Calculated properties

4H-silicon carbide, fluorine in an interstitial position; hybrid DFT (HSE06); nearest-neighbor F-C distance (charge state +1) 1.47 Å; nearest-neighbor F-Si distance (charge state -1) 1.87 Å